{"compound": "strontium thioaluminate", "space_group": "I422", "method": "DD-r2SCANH", "theoretical energy band gap [eV]": 5.7}
{"compound": "Sr2CaO2ClBr", "space_group": "I4mm", "method": "r²SCAN", "wavenumber of the lowest-lying optical phonon at the Brillouin zone centre (negative if imaginary) [cm^-1]": 55.22, "average ε_∞": 3.360, "polarization-averaged long-wavelength refractive index": 1.833, "linear birefringence (e-ray index minus o-ray index)": 0.008}